crystal & space group & theory & lowest photon energy with direct absorption coefficient α_dir ≥ 1 μm⁻¹ [eV] & computed excess of the optical onset over the energy gap [eV] & lowest photon energy with direct absorption coefficient α_dir ≥ 10 μm⁻¹ [eV] & direct absorption coefficient at 589 nm [per μm] & ideal PCE at 0.5 μm absorber thickness (direct transitions only) [%] \\
\hline
C10H5F4MnO2 & P-1 & r2SCAN+rVV10 shifted to the HSE06 gap & 4.77 & 0.00 & 5.73 & 0.00 & 0.0 \\
SrSiN2 & I-42d & r2SCAN shifted to the HSE06 gap & 4.85 & 0.21 & 5.06 & 0.00 & 0.0 \\
NaNb6O15F & Amm2 & r2SCAN shifted to the HSE06 gap & 3.77 & 0.75 & 3.98 & 0.00 & 0.3 \\
CuLi3O2F2 & Cmmm & r2SCAN shifted to the HSE06 gap & 3.65 & 0.68 & 4.49 & 0.00 & 0.7 \\
AlNaFr2F6 & R-3m & r2SCAN shifted to the HSE06 gap + SOC & 8.22 & 0.11 & 9.14 & 0.00 & 0.0 \\
KInSe2O8 & R-3 & r2SCAN shifted to the HSE06 gap & 5.66 & 0.74 & 6.17 & 0.00 & 0.0 \\
sodium octahydrotriborate & Pmn21 & r2SCAN+rVV10 shifted to the HSE06 gap & 7.18 & 0.24 & 7.60 & 0.00 & 0.0 \\
C14H10Br2HgN4S2 & C2/c & r2SCAN+rVV10 shifted to the HSE06 gap & 3.85 & 0.07 & 4.18 & 0.00 & 0.2 \\
ThCs2Br8 & C2/m & r2SCAN+rVV10 shifted to the HSE06 gap & 3.80 & 0.55 & 3.83 & 0.00 & 0.5 \\
VHfBr6 & P-31m & r2SCAN+U+rVV10 shifted to the HSE06 gap & 2.91 & 0.07 & 3.07 & 0.00 & 5.4 \\
Pa2CeCaO8 & I-4m2 & r2SCAN shifted to the HSE06 gap & 3.78 & 0.25 & 3.95 & 0.00 & 0.4 \\
C10H18N4O6 & P-1 & r2SCAN+rVV10 shifted to the HSE06 gap & 6.07 & 0.23 & 7.07 & 0.00 & 0.0 \\
barium hexafluorohafnate & Cmme & r2SCAN shifted to the HSE06 gap & 9.68 & 0.16 & 9.89 & 0.00 & 0.0 \\
ReCs2Br4Cl2 & C2/m & r2SCAN+rVV10 shifted to the HSE06 gap & 3.00 & 0.11 & 3.11 & 0.00 & 3.6 \\
Mg2Tl3Br7 & Cmmm & r2SCAN shifted to the HSE06 gap + SOC & 3.93 & 0.35 & 4.30 & 0.00 & 0.1 \\
RbAlBP2O8(OH) & P21/c & r2SCAN shifted to the HSE06 gap & 8.30 & 1.07 & 9.15 & 0.00 & 0.0 \\
BiGeF7 & P21 & r2SCAN shifted to the HSE06 gap & 6.56 & 0.33 & 7.01 & 0.00 & 0.0 \\
Cs2N3Br & P4/mbm & r2SCAN+rVV10 shifted to the HSE06 gap & 5.52 & 0.25 & 5.86 & 0.00 & 0.0 \\
C9H10N4O2S & P-1 & r2SCAN+rVV10 shifted to the HSE06 gap & 3.92 & 0.06 & 4.03 & 0.00 & 0.1 \\
KLiReF6 & P-31c & r2SCAN shifted to the HSE06 gap & 7.93 & 3.74 & 8.01 & 0.00 & 0.0 \\
Sr3MoO6 & R-3 & r2SCAN shifted to the HSE06 gap & 4.09 & 0.17 & 4.42 & 0.00 & 0.0 \\
TlTaV2O8 & Pnma & r2SCAN shifted to the HSE06 gap & 4.04 & 0.09 & 4.28 & 0.00 & 0.0 \\
CeLaBr6 & Amm2 & r2SCAN+rVV10 shifted to the HSE06 gap & 4.77 & 0.96 & 6.41 & 0.00 & 0.0 \\
C14H12O2 & P-1 & r2SCAN+rVV10 shifted to the HSE06 gap & 4.25 & 0.06 & 4.30 & 0.00 & 0.0 \\